DFT results

ZnPbSeTe, Tl_Pb in a sheet, on 1 of 9 sublattice sites | DFT-r2SCAN | substitution energy: 0.8 eV
Ga5N2P3 [Imm2, orthorhombic] | r²SCAN+D3(BJ) | formation energy from the elements: -0.4 eV/atom
NiCdRb2F6 [Fm-3m, cubic], neutral V_Ni, calculated in a cell of 40 atoms | DFT-PBEsol (remark: not the ground state) | total spin moment m_s of the cell: 4 μB | largest on-site spin moment: 1.106 μB
Bi2In6Co [P-62m, hexagonal] | DFT-r2SCAN | electronic DOS in a window of about ±0.2 eV centered on the Fermi energy: 0.555 states/eV per atom
Al6AgCa [P4/mmm, tetragonal], Ge_Al (4-fold site), on 1 of 24 sublattice sites | HSEsol+SOC | electronic DOS in a window of about ±0.4 eV centered on the Fermi energy: 0.220 states/eV per atom
Ru2LaSb2 [I4/mmm, tetragonal] | PBEsol+DMFT | maximum long-time d-shell magnetic moment in the paramagnetic phase: 0.076 μB | largest instantaneous d-electron local moment: 1.442 μB | effective mass enhancement: 1.105
HgZn2S3 [Fdd2] | GLLB-SC | computed band gap E_g: 2.1 eV
PtHf3S8 [P2/m, monoclinic] | rVV10 | volume: 22 Å³ per atom
Ga9NAs8 [P31m, trigonal], neutral V_Ga (site 4 of 4), calculated in a cell of 36 atoms | DFT-r2SCAN | average outward displacement of the defect's nearest neighbors: -0.252 Å | maximum host-atom displacement: 0.314 Å
In2TiTa5 [I4/mmm, tetragonal] | PET-OMAD-S (machine-learned potential) | ΔH_mix relative to Ti3In (P4/mmm) and Ta3In (P4/mmm): 47.78 meV atom⁻¹
ZnPt2CaSi [P4/nmm, tetragonal], neutral V_Zn, calculated in a cell of 30 atoms | GAM | electronic DOS in a window of about ±0.4 eV centered on the Fermi energy: 0.457 states/eV per atom
OsTlCl6 [R-3m], neutral Tl vacancy, 32-atom cell | DFT-HSE06 | computed widest band gap in the vicinity of the Fermi level: 1.259 eV | computed HOMO-LUMO energy gap ΔE_HL: 0.043 eV | total spin moment m_s of the cell: 0.996 μB | largest on-site spin moment: 1.872 μB
Sn2Mn2Cu [P2/c, monoclinic], Sb_Sn (6-fold site), on 1 of 12 sublattice sites | DFT-HSE06 (remark: doubtful: it includes the strain energy of another functional's geometry) | substitution energy: -0.2 eV
Co2Fe [P-3m1, trigonal], Cu_Fe, on 1 of 12 sublattice sites | DFT-HSE06 (remark: doubtful: the run may have ended in a false, metastable or unconverged electronic or spin state) | substitution energy: 0.9 eV
GaIrSc [Pnma, orthorhombic] | DFT-HSE06 | electronic DOS in a window of about ±0.4 eV centered on the Fermi energy: 0.414 states/eV per atom
AlPtLu [Pnma, orthorhombic], Hf_Lu, on 1 of 8 sublattice sites | r²SCAN+SOC (remark: doubtful: it includes the strain energy of another functional's geometry) | substitution energy: 0.6 eV
Zn2Ag8Sc, film with its surfaces parallel to the (110) planes, ~8 Å thick, indexed on the ordered crystal's axes | vdW-DF3-opt2 | electronic DOS in a window of about ±0.2 eV centered on the Fermi energy: 0.444 states/eV per atom
Pd6FeW [P4/mmm, tetragonal] | HSEsol (remark: doubtful: the cells may be in different spin or electronic states, so their differences needn't come from the stated change) | electronic DOS in a window of about ±0.4 eV centered on the Fermi energy: 0.551 states/eV per atom | spin polarisation near the Fermi level: -34.34 %
PbI2 [P3m1, trigonal], two-dimensional crystal, number of layers: 2 | DFT-r2SCAN | VBM depth below vacuum: 6.5 eV
Ti2Lu2O7 [C2/m, monoclinic], neutral V_Ti, calculated in a cell of 33 atoms | DFT-PBEsol | computed HOMO-LUMO energy gap ΔE_HL: 0.000 eV
NbZrBaNaO6 [F-43m, cubic], neutral Na_i, calculated in a cell of 30 atoms | DFT-r2SCAN | maximum host-atom displacement: 1.080 Å
AlGa3As4 [R3m, rhombohedral], neutral V_As (site 7 of 8), calculated in a cell of 48 atoms | DFT-r2SCAN | average outward displacement of the defect's nearest neighbors: -0.217 Å | maximum host-atom displacement: 0.489 Å
PtTeCl2 [P-1], sheet, 2 layers | DFT-HSE06 | computed E_g (direct): 2.142 eV
InGa2Al2P5 [I-4m2] | MACE-MPA-0 (machine-learned potential) | bulk modulus: 84 GPa
β-CaB2H8 [P42/m, tetragonal], neutral V_H (site 3 of 3), pure-element reservoirs, 44-atom supercell | DFT-HSE06 (remark: doubtful: it includes the strain energy of another functional's geometry) | formation enthalpy: 2.0 eV
Cu2Ti3Hf(110) [P4mm, tetragonal], 6.3 Å thin film | DFT-r2SCAN | surface energy σ: 2.1 J/m2
NbMo2Si6 [C222], V substituting for Mo, 1 in 8 | DFT-PBEsol (remark: doubtful: the average over energy may be far from the value at the Fermi level itself, and can even change the other way) | electronic DOS in a window of about ±0.4 eV centered on the Fermi energy: 0.303 states/eV per atom
V2WNb3C6 [Pm, monoclinic], neutral Va_V (site 1 of 2), calculated in a cell of 24 atoms | DFT-PBEsol | electronic DOS in a window of about ±0.4 eV centered on the Fermi energy: 0.379 states/eV per atom
GdPtSi [I41md] | DFT-r2SCAN | electronic DOS in a window of about ±0.2 eV centered on the Fermi energy: 0.546 states/eV per atom | spin polarisation near the Fermi level: 4.68 % | largest on-site spin moment: 6.836 μB
Al6As5Sb [P3m1, trigonal], Si_Al (site 6 of 6), on 1 of 24 sublattice sites | DFT-r2SCAN | unit-cell parameter a: 4.073 Å | c lattice constant: 19.90 Å | average distance from the dopant site to its 4 nearest neighbors: 2.431 Å | relative change in volume per atom: -0.402 %
HfSbTe4 [C2/m, monoclinic], two-dimensional crystal, number of layers: 2 | HSE06+D3(BJ) | workfunction: 5.4 eV
Al5CuZr2 [Pbam, orthorhombic] | DFT-r2SCAN | unit-cell parameter a: 5.721 Å | b: 11.39 Å | c lattice constant: 4.065 Å